## Ga1 Se1, point defect Ga_Se (q = 0) in a sheet, 36-atom cell
hybrid DFT (HSE06) results
calculated widest gap near the Fermi level: 0.979 eV
net spin moment of the cell: 1 μB
largest spin moment on one atom: 0.179 μB